First-principles data

[PBEsol] RuCo3Ge2Si2 (Cm): a = 11.41 Å, unit cell dimension b = 3.694 Å, length of lattice vector c = 4.922 Å, ρ = 7.790 g/cm^3, average nearest-neighbour interatomic distance = 2.341 Å, β (conventional cell) = 99.92 degrees
[PBEsol] CdMgTe2 (P3m1), at 1.5 GPa: a = 4.511 Å, length of lattice vector c = 7.362 Å, ρ = 5.016 g/cm^3, average nearest-neighbour interatomic distance = 2.757 Å, mean bond length between the Mg site and its 4 nearest neighbours = 2.751 Å
[rev-vdW-DF2] trigonal VReS4 (P-3m1), at 0.5 GPa: a = 3.153 Å, length of lattice vector c = 23.43 Å, ρ = 6.015 g/cm^3, average nearest-neighbour interatomic distance = 2.372 Å
[PBEsol] rhombohedral SrHfP2 (R-3m), at 2 GPa: a = 3.820 Å, length of lattice vector c = 20.29 Å, ρ = 6.375 g/cm^3, average nearest-neighbour interatomic distance = 2.707 Å, min. Hf–1NN distance = 2.627 Å, distance from Hf to its farthest first-shell neighbor = 2.627 Å